Calculated properties

Within RPBE, diffusion of the pair of substitutional S and a vacancy on Ni sites along the coincidence interface of NiAl(110) with Ta-terminated WC-type TaN(0001) (matched at 13:20 surface cells, rotated by 16.1°, TaN strained by 1.5% and -0.6%) (remark: the same calculation in r2SCAN missed its lab check; an idealized interface; a path might leave an antisite behind; a lower path may exist) is found to have a migration energy barrier in the [001] direction of 3.51 eV, a migration energy barrier in the [1-10] direction of 3.51 eV, a migration barrier along the easiest direction, referenced to bulk of 1.03 eV and a migration barrier in the easiest direction minus the bulk's, plus the segregation energy of -1.30 eV. Migration of the Hf_Y–V_Y pair in cubic Y2O3 [No. 206] (path: the lowest for long-range travel, charge -2) was studied in PBEsol (remark: not checked against measurements), where its migration energy barrier equals 3.40 eV. Within RPBE, diffusion of the N vacancy along the Σ9 (221)[1-10] symmetric tilt grain boundary in rock-salt TiN (remark: not checked against measurements) is found to have a migration energy barrier in the [1-10] direction of 1.09 eV, a migration energy barrier in the [11-4] direction of 2.34 eV, a migration barrier along the easiest direction, referenced to bulk of -2.24 eV and a migration barrier in the easiest direction minus the bulk's, plus the segregation energy of -2.33 eV. diffusion of the pair of substitutional S and a vacancy on Al sites along the coincidence interface of Al3Sc(111) with O-terminated α-quartz SiO2(0001) (near-coincidence 3:4 cell, rotated through 30°, SiO2 layer under 1.7% and 1.7% in-plane strain) was studied in PBEsol (remark: the same calculation in r2SCAN missed its lab check; an idealized interface; a lower structure may exist), where its migration energy barrier in the [10-1] direction equals 2.91 eV, its migration energy barrier in the [-12-1] direction equals 2.91 eV, its migration barrier along the easiest direction, referenced to bulk equals 1.56 eV and its migration barrier in the easiest direction minus the bulk's, plus the segregation energy equals -2.25 eV. Within RPBE on r2SCAN geometries, vacancy-mediated migration of antimony in NbB2 [No. 191] (substitutional on the Nb site, paired with V_Nb) (remark: not checked against measurements; activation energies built on it missed their lab check) is found to have a barrier to migration parallel to the (001) plane of 5.14 eV, an upper bound on the 3D migration barrier of 7.54 eV and an E_saddle,max (solute hops) − E_min (solute–vacancy pair) of 1.74 eV. Within RPBE on r2SCAN geometries, diffusion of interstitial silicon in NbC [No. 225] (remark: not checked against measurements; the ideal crystal is unstable in this method) is found to have a 3D migration barrier of 2.85 eV and a solution energy at the highest saddle point, relative to bulk Si of 8.80 eV. Diffusion of interstitial manganese in monoclinic ZrO2 (path: the lowest for long-range travel along one line, charge +2) was studied in HSE06 (remark: a change of spin could lower the barrier; not checked against measurements), where its migration energy barrier equals 3.05 eV. Sb migration by the vacancy mechanism in Pd2Si [P-62m] (on Pd's site, paired with a vacancy of Pd) was studied in RPBE on r2SCAN geometries (remark: not checked against measurements; the whole cell distorts, so it may depend on the cell's size; an upper bound; activation energies built on it missed their lab check), where its barrier to migration parallel to the (001) plane equals 1.15 eV, its upper bound on the 3D migration barrier equals 2.29 eV and its E_saddle,max (solute hops) − E_min (solute–vacancy pair) equals 1.14 eV. Vacancy-mediated migration of palladium in HfN [No. 225] (substitutional on the N site, paired with V_N) was studied in PBEsol on r2SCAN geometries (remark: not checked against measurements; activation energies built on it missed their lab check), where its 3D migration barrier equals 3.40 eV and its E_saddle,max (solute hops) − E_min (solute–vacancy pair) equals 2.86 eV. Within r2SCAN, In migration by the vacancy mechanism in NbN [P-6m2] (on N's site, paired with a vacancy of N) (remark: not checked against measurements; activation energies built on it missed their lab check) is found to have a barrier to migration parallel to the (001) plane of 3.40 eV, an upper bound on the 3D migration barrier of 4.47 eV and an E_saddle,max (solute hops) − E_min (solute–vacancy pair) of 1.95 eV. Diffusion of interstitial zinc in Ta [No. 229] was studied in PBEsol on r2SCAN geometries (remark: not checked against measurements; activation energies built on it missed their lab check), where its 3D migration barrier equals 0.22 eV. Within PBEsol, diffusion of the interstitial H along the Σ19 (331)[1-10] symmetric tilt grain boundary in diamond-cubic Si (q = -1) (remark: not checked against measurements; no finite-size charge correction; a filled level lies in the conduction band, so the defect's own charge may not be the cell's) is found to have a migration energy barrier in the [11-6] direction of 0.69 eV and a migration barrier along the easiest direction, referenced to bulk of -0.21 eV. Within RPBE on r2SCAN geometries, diffusion of interstitial gallium in ZrN [No. 225] (remark: not checked against measurements) is found to have a 3D migration barrier of 2.79 eV, a solution energy at the highest saddle point, relative to bulk Ga of 10.70 eV, an energy cost of the true interstitial over the most stable form, where it replaces a host atom on its site of 2.06 eV and an activation energy for migration as a true interstitial, with no stop on a host atom's site of 0.74 eV. Within RPBE on r2SCAN geometries, Al migration by the vacancy mechanism in RhSi [Pnma] (on Si's site, paired with a vacancy of Si, axes b < a < c) (remark: not checked against measurements; activation energies built on it missed their lab check) is found to have a diffusion barrier along [010] of 0.84 eV, an upper bound on the 3D migration barrier of 1.67 eV and an E_saddle,max (solute hops) − E_min (solute–vacancy pair) of 0.76 eV. diffusion of the pair of substitutional S and a vacancy on Ni sites in bulk NiAl was studied in RPBE (remark: the same calculation in r2SCAN missed its lab check), where its activation energy for migration equals 2.48 eV. Vacancy-mediated migration of germanium in RuTi [No. 221] (substitutional on the Ru site, paired with V_Ru) was studied in r2SCAN (remark: not checked against measurements; an upper bound; activation energies built on it missed their lab check), where its 3D migration barrier equals 4.40 eV and its E_saddle,max (solute hops) − E_min (solute–vacancy pair) equals 3.33 eV.